DFT results

When F replacing P (F_P) in zinc-blende AlP in F-43m (charge state 0, off-center F resembling a vacancy-interstitial pair, defect density 1e20 cm⁻³) is calculated with PBEsol (partly with r²SCAN force constants) + T-matrix and Boltzmann transport (remark: the same calculation in r2SCAN missed its lab check), the mean phonon-defect scattering rate from the force-constant change alone (1 THz) is 0.50 ns⁻¹, the mean phonon-defect scattering rate from the force-constant change alone (1.5 THz) is 4.2 ns⁻¹, the mean phonon-defect scattering rate from the force-constant change alone (2 THz) is 42 ns⁻¹, the mean phonon-defect scattering rate from the force-constant change alone (3 THz) is 100 ns⁻¹, the mean phonon-defect scattering rate from the force-constant change alone (4 THz) is 94 ns⁻¹ and the mean phonon-defect scattering rate from the force-constant change alone (6 THz) is 120 ns⁻¹.

We ran r²SCAN+rVV10//rev-vdW-DF2 on an adsorbed layer of CO on Si-terminated Mo5Si3(110) (1.01 nm² surface supercell) (remark: not checked against measurements) and found that its mean adsorption energy per adsorbate (negative if bound) (11.9 per nm²) is -0.95 eV.